Computed values

interfacial In dangling bond backed by two P and one O, with H added, in HfO2 on In-terminated InP(001), 1.0 Å inside InP from interface 2, where its bottom cation-terminated (001) surface meets HfO2 by DFT-HSE06 (remark: one site in one model; a lower structure may be missing; not checked against measurements) → reaction energy ΔE of passivation by atom exchange with H2 molecules, for a Fermi level in the middle of the InP band gap (ΔE < 0 if exothermic) 1.09 eV
P on Si's site with added H near the interface of nitrided SiO2 on 4H-SiC(11-20), 2.2 Å from interface 1, 4H-SiC side by HISS (remark: one site in one model; its depth differs with its charge; not checked against measurements) → passivation reaction energy referenced to H2 molecules, with the Fermi level at midgap of 4H-SiC (negative = exothermic) 0.49 eV
V_O with added H near the a-La2O3/a-SiO2 interface, depth in a-La2O3 = 6.1 Å, relative to interface 1 by HISS (remark: one site in one model; a nearby site is lower; a lower state of another sort isn't counted; a lower structure may be missing; the passivant doesn't stay bonded at the defect; its depth differs with its charge; not checked against measurements) → energy of reaction for passivation, atoms referenced to H2 molecules, Fermi energy at midgap of a-La2O3 (negative = exothermic) -1.59 eV
an O vacancy with added 2 H near the interface of SiO2 on Si(001) (model 2), 0.2 Å into the amorphous SiO2 from interface 1 by HISS (remark: one site in one model; not checked against measurements) → passivation energy relative to H2 molecules (negative if exothermic) with the Fermi level at Si midgap -1.39 eV
Ga vacancy decorated with 2 H atoms near the Al2O3/GaN(0001) interface, Al2O3/GaN interface 1, gallium-polar (0001) orientation of the GaN, 0.8 Å into the GaN by DFT-HSE06 (remark: one site in one model; the defect moves or rebonds away from this site; includes a wider rearrangement of the stack; not checked against measurements) → reaction energy ΔE of passivation by atom exchange with H2 molecules, for a Fermi level in the middle of the GaN band gap (ΔE < 0 if exothermic) -5.05 eV
B on Si's site with added H near the interface of pseudomorphic Si0.75Ge0.25 on Si(001), d_int = 3.4 Å (in Si0.75Ge0.25, from interface #1) by DFT-HSE06 (remark: one site in one model; not checked against measurements) → reaction energy ΔE of passivation by atom exchange with H2 molecules, for a Fermi level in the middle of the Si0.75Ge0.25 band gap (ΔE < 0 if exothermic) 0.71 eV
near-interface V_O–H complex for HfO2/SiO2 on Si(001) in model 2, interface 1 (upper Si(001) against SiO2) + 1.0 Å into a-SiO2 by DFT-HSE06 (remark: one site in one model; not checked against measurements) → passivation energy relative to H2 molecules (negative if exothermic) with the Fermi level at Si midgap 0.11 eV
B_Si–H complex near the interface of HfO2/SiO2 on Si0.75Ge0.25(001) strained to Si, depth 7.3 Å in Si0.75Ge0.25 from interface 1, upper Si0.75Ge0.25(001)/SiO2 interface by HISS (remark: one site in one model; not checked against measurements) → reaction energy ΔE of passivation by atom exchange with H2 molecules, for a Fermi level in the middle of the Si0.75Ge0.25 band gap (ΔE < 0 if exothermic) 0.52 eV